Mn substituting for Si at the Σ5 (310)[001] symmetric tilt grain boundary in fluorite CoSi2, substituting for Si on the boundary plane, one solute atom per 0.89 nm²; DFT (r2SCAN) (remark: not checked against measurements); solute binding energy relative to a substitutional site in bulk CoSi₂, negative if bound: -0.99 eV